Calculated properties

Calculations on rutile-type NiF<sub>2</sub> with HSE06 yield a calculated band gap of 5.9 eV. Measurements on it find a band gap of 9.0 eV. Calculations on Cd3SSeTe (Imm2) with r²SCAN yield a calculated smallest direct gap of 0.948 eV. With PET-MAD-S 1.6+D3(BJ) (machine-learned potential), we obtain for SnS<sub>2</sub> (I-42d) a volume of 27 Å³ per atom. Calculations on IrCo<sub>5</sub>MoW (Amm2) with r²SCAN yield a density of states within about 0.2 eV of the Fermi level of 0.526 states/eV per atom, a spin polarisation near the Fermi level of 12.16 % and a largest spin moment on one atom of 1.135 μB. With r²SCAN, we obtain for MgSiN2 (P-6m2) a density of states within about 0.2 eV of the Fermi level of 0.552 states/eV per atom and a mean Fermi velocity of 2.025 10⁵ m/s. Calculations on wurtzite Si<sub>0.5</sub>Ge<sub>0.5</sub> with PBEsol yield an elastic constant C33 of 190.5 GPa, an elastic constant C44 of 45.00 GPa, a Poisson's ratio (Hill average) of 0.216, a Vickers hardness (empirical estimate) of 8.580 GPa, a longitudinal speed of sound in a polycrystal of 6.311 km/s and a transverse speed of sound in a polycrystal of 3.798 km/s. With PBE, we obtain for PdCo<sub>2</sub>Ti (P4mm) a magnetic moment of 0.9 μB per atom. With GLLB-SC, we obtain for VAsO<sub>5</sub> (P-1) (+1% biaxial strain in the (001) plane) a calculated smallest direct gap of 2.869 eV. Calculations on AgCo2Sn (F-43m) with LDA yield a density of states within about 0.2 eV of the Fermi level of 1.548 states/eV per atom, a mean Fermi velocity of 2.005 10⁵ m/s, a spin polarisation near the Fermi level of -72.29 % and a largest spin moment on one atom of 1.530 μB. With CHGNet 0.3.0 (machine-learned potential), we obtain for ordered Ge<sub>0.375</sub>Si<sub>0.625</sub> (Cmm2) (at 6 GPa) a lowest optical phonon at the zone centre (negative if imaginary) of 57.73 cm⁻¹. Calculations on BiWBr (P-6m2) with PBE+D3(BJ) yield a density of states within about 0.2 eV of the Fermi level of 0.806 states/eV per atom. Calculations on a two-dimensional crystal of PbPTe<sub>3</sub> with LDA yield an ionization energy of 5.3 eV. Calculations on LuLaO<sub>3</sub> (R-3c) with MS2 yield an electron effective mass of 4.18 electron masses. With PBE+rVV10L, we obtain for 1T-HfSe<sub>2</sub> (+2% biaxial strain in the (0001) plane) (remark: without LO-TO splitting) a highest zone-center phonon of 204 cm⁻¹. With LAK, we obtain for GeO2 (P63/mmc) (remark: doubtful: it includes the strain energy of another functional's geometry) a formation energy of -1.6 eV per atom. Experiment gives GeO2 (phase not stated) a formation enthalpy of -580 kJ/mol, or -2 eV/atom (298 K). Calculations on ordered MgS<sub>0.2</sub>Te<sub>0.8</sub> (R3m) with MACE-MPA-0 (machine-learned potential) yield a lowest optical phonon at the zone centre (negative if imaginary) of 25.68 cm⁻¹.